Calculated properties

PBE0 run on Ca2AlO3Cl (P4/nmm) finished: computed band gap = 6.44 eV
HSE06 hybrid DFT run on lead titanium rhenium oxide (Pb₈Ti₇ReO₂₄) (Pm3̄m) finished: computed band gap = 1.58 eV
r2SCAN meta-GGA run on Ni2PtCu (P4/mmm) finished: computed band gap = 0.00 eV
r2SCAN meta-GGA run on ordered Ba₀.₈₇₅Sr₀.₁₂₅Ga₄O₇ (C2) finished: computed band gap = 3.08 eV
DD-r2SCANH with spin-orbit coupling run on Ge₃As₂P (C2/m) finished: computed band gap = 1.55 eV
HSE06 hybrid DFT run on Mg8In7RuF40 (C2) finished: computed band gap = 2.81 eV
r2SCAN+U run on PbFe₂As₂O₁₀H₂ (C2/m) finished: computed band gap = 2.29 eV
HSE06+D3 run on CdZnTeSe (R3m) finished: computed band gap = 1.72 eV